Calculated properties

Crystal & Symmetry & Case & Functional & Remark & Result \\
\hline
TaNb2MoSe8 & Pmm2 & neutral Mo-on-Se antisite (site 4 of 4), 24-atom cell, from the pure elements & r2SCAN+rVV10 & - & defect formation energy 4.1 eV \\
Hf10VSnSb4 & C2 & W substituting for Hf (6-fold site), 1 in 20 & r2SCAN & - & substitutional energy 1.2 eV \\
Al5 P1 Sb4 & I-4 & neutral antimony on the aluminum site (next to 4 Sb), 40-atom cell, μi = μi(pure element) & AM05 & doubtful: it includes the strain energy of another functional's geometry & defect formation energy 1.7 eV \\
lithium cobalt phosphate & C2/c & neutral cobalt on the lithium site, 42-atom supercell & r2SCAN & - & mean outward displacement of first-shell atoms from the defect site 0.026 angstrom; maximum host-atom displacement 0.072 angstrom \\
Co7 Si2 Y3 & C2/m & substitutional gallium on the silicon site, sublattice concentration 1/6 & r2SCAN+rVV10 & doubtful: it includes the strain energy of another functional's geometry & substitutional energy 0.7 eV \\
calcium metatantalate & C2/m & (0 1 0) face, d_slab = 7.6 Å & mBEEF & - & E_vac − E_CBM 2.7 eV \\
AgZnGaS3 & Cm & (010) surface, 3.8 Å film & r2SCAN & - & surface formation energy 0.4 J/m² \\
CdIn4As4Se & R3m & (11-20) surface, 8.6 Å film & PBEsol & - & E_vac − E_CBM 4.2 eV \\
Hf3Fe2Cu & P4/mmm & - & r2SCAN & - & calculated band-gap energy 0.0 eV \\
Cd2 Cu3 Ga1 & P6_3/mmc & - & PBEsol & - & ΔEf -0.1 eV/atom \\
barium gallate & Cc & substitutional tin on the gallium site (site 1 of 2), sublattice concentration 1/8 & PBEsol & - & total spin magnetic moment of the cell 1 μB; maximum spin magnetic moment on a single atom 0.156 μB \\
Fe4IrAl5 & - & (110) film, about 8 Å thick & LDA & - & WF 4.7 eV \\
MoGa3 & P42/mnm & neutral Ga-on-Mo antisite, 32-atom cell, Ga-rich & r2SCAN+rVV10 & - & defect formation energy 1.1 eV \\
Nb2 Pd1 Zr2 & I4/mmm & (1 0 1) face, d_slab = 13.1 Å & BEEF-vdW & doubtful: it includes the strain energy of another functional's geometry & surface formation energy 2.2 J/m² \\
Fe3 Mn2 Ni2 Pt1 & Pm & neutral nickel on the manganese site (next to 6 Fe, 3 Mn, 1 Ni and 2 Pt), 32-atom cell, μi = μi(pure element) & PBEsol & doubtful: the cells may be in different spin or electronic states, so their differences needn't come from the stated change & defect formation energy 0.0 eV \\
D019 Ti3In & - & substitutional platinum on the indium site, sublattice concentration 1/6 & r2SCAN & - & density of states N(E) averaged over approximately EF ± 0.4 eV 1.199 states/eV per atom \\
K2 Sn3 Te5 & C2/m & (1 0 0) face, d_slab = 13.6 Å & r2SCAN & - & surface formation energy 0.1 J/m² \\
Al6 Ir5 & Immm & (0 0 1) face, d_slab = 19.0 Å & r2SCAN+rVV10 & - & surface formation energy 2.2 J/m² \\
Al2 Co2 Cu1 & I4/mmm & - & rMS-RPBEl & doubtful: it includes the strain energy of another functional's geometry & ΔEf -0.3 eV/atom \\
Pt2 Rh1 & I4_1/amd & (0 0 1) face, d_slab = 11.6 Å & HSE06 & - & density of states N(E) averaged over approximately EF ± 0.2 eV 1.294 states/eV per atom \\
Pb1 Yb1 Zn1 & - & (10-10) thin film, roughly 8 angstroms thick & TM & - & density of states N(E) averaged over approximately EF ± 0.2 eV 0.585 states/eV per atom \\
Bi4 Hf5 & I4/m & - & PBEsol & without LO-TO splitting & ω_max(Γ) 151 1/cm \\
zirconium monosulfide & - & (100) thin film, roughly 9 angstroms thick & rVV10 & - & density of states N(E) averaged over approximately EF ± 0.2 eV 0.703 states/eV per atom \\
Ag4 Zn1 & C2/m & substitutional cadmium on the silver site, sublattice concentration 1/24 & r2SCAN & - & substitutional energy -0.1 eV \\
Mo3ReS4Se4 & Imm2 & Sc substituting for Mo (next to 4 S and 2 Se), 1 in 6 & SevenNet-l3i5 (machine-learned potential) & doubtful: it includes the strain energy of another functional's geometry & substitutional energy -0.7 eV \\
Cd3 S1 Se4 Zn2 & Cm & neutral vacancy on the zinc sublattice (site 1 of 2), 30-atom supercell & HSE06 & doubtful: the moment doesn't fit the electron count, so bands are partly filled on this k-mesh & calculated largest eigenvalue gap in the neighborhood of the Fermi level 1.318 eV; calculated highest occupied to lowest unoccupied eigenvalue gap 0.000 eV; total spin magnetic moment of the cell 1 μB; maximum spin magnetic moment on a single atom 0.175 μB \\
Mo4 Pt1 Ta5 & P4/mmm & (1 0 1) face, d_slab = 6.3 Å & optB88-vdW & doubtful: it includes the strain energy of another functional's geometry & surface formation energy 3.2 J/m² \\
Ca1 S4 Sr3 & P4/mmm & (1 1 0) face, d_slab = 14.7 Å & r2SCAN & - & ionization energy 4.8 eV \\
Ba1 Cu2 Ga1 Se4 & I-42m & neutral gallium on the selenium site, 32-atom supercell & WC & - & density of states N(E) averaged over approximately EF ± 0.4 eV 0.301 states/eV per atom \\
Mo3 Ta1 & P4/nmm & - & HSE06 & - & calculated band-gap energy 0.0 eV \\
Cr1 Fe1 P4 Rh1 Ru1 & Pm & - & PBEsol & - & density of states N(E) averaged over approximately EF ± 0.4 eV 0.619 states/eV per atom; electron spin polarization in an energy window around EF -20.80 %; Hill-averaged shear modulus GH 108.1 GPa; Young's modulus E in the Hill approximation 278.2 GPa; maximum zone-centre vibrational frequency of the computational cell 457.7 1/cm; maximum spin magnetic moment on a single atom 0.611 μB \\
TiTaNbMn3 & I4/mmm & - & LDA & doubtful: it includes the strain energy of another functional's geometry & ΔEf -0.2 eV/atom \\